Computed values

[vdW-DF-cx] Ni3InSn2 (P6/mmm), +1.5% biaxial strain in the (0001) plane: density of states within about 0.2 eV of the Fermi level = 0.400 states/eV per atom, energy relative to the unstrained cell = 5.605 meV/atom, mean in-plane stress, positive in tension = 3.528 GPa
[DFT (r2SCAN)] ordered Cs0.25Rb0.75MgBi (I4mm): hole mass (harmonic mean over directions) = 0.444 m_e, highest zone-centre vibration of the computed cell = 244.1 cm⁻¹, energy of mixing from CsMgBi and RbMgBi in the P4/nmm structure = 2.525 meV/atom
[DFT-PBEsol] K2PbSnCl6 (R3): elastic constant C13 = 18.02 GPa, elastic constant C33 = 21.25 GPa, elastic constant C44 = 8.14 GPa, Poisson's ratio (Hill average) = 0.382, longitudinal speed of sound in a polycrystal = 2.966 km/s, transverse speed of sound in a polycrystal = 1.298 km/s
[DFT-PBEsol] CaOsPtSi2 (I-4m2) (remark: without LO-TO splitting): highest zone-center phonon frequency = 454 cm⁻¹
[MS-B86bl] ordered Sr0.5Ca0.5GeTe0.5S1.5 (Pm): mean electron effective mass = 0.66 electron masses
[r2SCAN+D3(BJ)-ATM] LaPt3B (P4mm): formation energy = -0.98 eV per atom
[PET-OMat-S (machine-learned potential)] ScGe2 (Cmcm), biaxially strained by +1% in the (001) plane: energy relative to the unstrained cell = 1.535 meV/atom, mean in-plane stress, positive in tension = 1.346 GPa
[r2SCAN+SOC] WMoAgAl9 (P312): calculated band gap = 0.00 eV
[DFT (r2SCAN)] Al2GaB2P5 (Cm), +4.5% uniaxial strain along [010], other dimensions held: energy relative to the unstrained cell = 19.30 meV/atom, uniaxial stress, positive in tension = 7.873 GPa
[DFT (r2SCAN)] TiTaMg2 (P4/mmm), on the lattice of TiTaIn2: net magnetic moment = 0.30 μB per atom
[DFT (r2SCAN)] NbVPd2 (P4/mmm): lowest optical phonon at the zone centre (negative if imaginary) = 111.8 cm⁻¹
[TM] MgGaBi (F-43m): formation energy = 0.01 eV per atom
[PET-OMat-S (machine-learned potential)] CdHg4S5 (Imm2): formation energy = -0.23 eV per atom
[hybrid DFT (HSE06)] V2SiMoC4 (P3m1), biaxially strained by -1% in the (0001) plane: calculated band gap = 0.00 eV
[r2SCAN+D3(BJ)] Ga2SeS4 (C2/m): mean electron effective mass = 0.35 electron masses
[WC] Mo4InC2As (P-6m2): volume = 13.8 Å³ per atom
[hybrid DFT (HSE06)] chalcopyrite AgInSe2 (I-42d), -4.5% uniaxial strain along [110]: lowest optical phonon at the zone centre (negative if imaginary) = 28.94 cm⁻¹
[DFT (r2SCAN)] ZnTaPt2 (Pmm2): volume = 15.5 Å³ per atom
[DFT (LDA)] ScCu2YO4 (P-3m1): calculated smallest direct gap = 2.465 eV
[SCAN] Pt3Rh (Pm-3m): density of states within about 0.2 eV of the Fermi level = 1.648 states/eV per atom, mean Fermi velocity = 3.456 10⁵ m/s
[DFT-PBEsol] ordered In0.5Al1.5NP (P3m1): bulk modulus = 106 GPa
[hybrid DFT (HSE06)] Y2Co2Ga (Immm): lowest optical phonon at the zone centre (negative if imaginary) = 114.0 cm⁻¹
[r2SCAN+D3(BJ)+SOC] ThCr2Si2-type BaRh2As2 (I4/mmm): density of states within about 0.2 eV of the Fermi level = 0.636 states/eV per atom
[DFT-PBEsol] ordered ZnS0.25Te0.75 (Amm2): volume = 25.6 Å³ per atom
[rSCAN] Nb2MoZn (P4/mmm), uniaxially strained by -1.5% along [110]: density of states within about 0.2 eV of the Fermi level = 0.454 states/eV per atom
[r2SCAN+SOC] Ca3Mg (Pm-3m): calculated band gap = 0.00 eV
[DFT-PBEsol] Ca2Ni3P4 (P-4m2): elastic constant C33 = 217.3 GPa, elastic constant C44 = 83.62 GPa, Poisson's ratio (Hill average) = 0.243, longitudinal speed of sound in a polycrystal = 6.853 km/s, transverse speed of sound in a polycrystal = 3.993 km/s, elastic Debye temperature = 535.0 K
[r2SCAN+D3(BJ)] As3PSe6 (Pm): mean distance from the Se site to its first shell of neighbours = 2.716 Å
[optB86b-vdW] WMoN (P4/nmm), fixed VMoN cell: calculated band gap = 0.00 eV
[DFT (r2SCAN)] SrZnOTe (Cmc21): mean electron effective mass = 0.22 electron masses
[DFT-PBEsol] ScMnPt2 (I4/mmm): lowest optical phonon at the zone centre (negative if imaginary) = 97.43 cm⁻¹
[DFT-PBEsol] wurtz-stannite Cu2CdSiSe4 (remark: without LO-TO splitting): highest zone-center phonon frequency = 406 cm⁻¹